Computed values

We ran HSE06, as a correction to r2SCAN+rVV10 on the (110) surface plane of PbCuAsS3 in Pmn21 and found that its ionization energy I from DFT-HSE06 is 5.66 eV and its HSE06 electron affinity is 3.96 eV.

We ran HSE06, with the vacuum from r2SCAN+rVV10 on the (0001) surface of NaAg2BiCl6 in R-3 and found that its ionization energy I from DFT-HSE06 is 8.20 eV and its HSE06 electron affinity is 3.88 eV.

We ran HSE06, with the vacuum from r2SCAN+rVV10 on the (010) surface plane of monoclinic Cu2SiS3 in Cc and found that its ionization energy I from DFT-HSE06 is 5.98 eV and its electron affinity χ of the lowest-energy surface calculated with HSE06 is 3.47 eV.

When the (0001) surface plane of ThNF in R-3m is calculated with HSE06, with the vacuum from r2SCAN, the ionization energy I from DFT-HSE06 is 4.73 eV and the HSE06 electron affinity is 1.46 eV.

We ran HSE06, with the vacuum from r2SCAN+rVV10 on the (111) surface plane of HgMoO4 in C2/c and found that its ionization energy I from DFT-HSE06 is 8.15 eV and its electron affinity χ of the lowest-energy surface calculated with HSE06 is 4.63 eV.

When the (001) surface plane of TaS2Cl2 in C2/m is calculated with HSE06, with the vacuum from r2SCAN+rVV10, the ionization energy I from DFT-HSE06 is 5.74 eV and the electron affinity χ of the lowest-energy surface calculated with HSE06 is 3.59 eV.

When the (10-14) surface of HgAl2O(BO3)2 in R32 is calculated with HSE06, with the vacuum from r2SCAN+rVV10, the ionization energy I from DFT-HSE06 is 8.45 eV and the HSE06 electron affinity is 4.20 eV.

When the (001) surface of ThNI in P4/nmm is calculated with HSE06, with the vacuum from r2SCAN+rVV10, the ionization energy I from DFT-HSE06 is 6.52 eV and the electron affinity χ of the lowest-energy surface calculated with HSE06 is 2.80 eV.

We ran HSE06, with the vacuum from r2SCAN+rVV10 on the (110) surface plane of half-Heusler HfRhSb in F-43m and found that its ionization energy I from DFT-HSE06 is 4.32 eV and its HSE06 electron affinity is 2.83 eV.

When the (0001) surface of α-Ga2O3 in R-3c (against: GaAs) is calculated with HSE06, with the vacuum from r2SCAN+rVV10, the ionization energy I from DFT-HSE06 is 7.76 eV and the HSE06 electron affinity is 3.06 eV. When Ga2O3 (β) is measured, the electron affinity is 4 eV (bulk).

We ran HSE06, with the vacuum from r2SCAN+rVV10 on the (10-14) surface plane of PbCd(BO3)2 in R-3 and found that its ionization energy I from DFT-HSE06 is 8.24 eV and its electron affinity χ of the lowest-energy surface calculated with HSE06 is 5.15 eV.

We ran HSE06, with the vacuum from r2SCAN+rVV10 on the (100) surface of PbSiO4 in I41/amd and found that its ionization energy I from DFT-HSE06 is 9.13 eV and its HSE06 electron affinity is 7.08 eV.

We ran HSE06, with the vacuum from r2SCAN+rVV10 on the (11-22) surface of NaLiTiF6 in P312 (against: InP) and found that its ionization energy I from DFT-HSE06 is 11.47 eV and its HSE06 electron affinity is 4.21 eV.

We ran HSE06, with the vacuum from r2SCAN+rVV10 on the (001) surface plane of Sb2Te5O16F8 in P1 and found that its ionization energy I from DFT-HSE06 is 10.91 eV and its electron affinity χ of the lowest-energy surface calculated with HSE06 is 7.39 eV.

When the (001) surface of ZnNiSb2F16 in P-1 is calculated with HSE06, with the vacuum from r2SCAN+rVV10, the ionization energy I from DFT-HSE06 is 12.36 eV and the HSE06 electron affinity is 9.25 eV.

We ran HSE06, with the vacuum from r2SCAN+rVV10 on the (0001) surface plane of Ca3Pb2Bi2O12 in R-3 and found that its ionization energy I from DFT-HSE06 is 8.56 eV and its HSE06 electron affinity is 5.87 eV.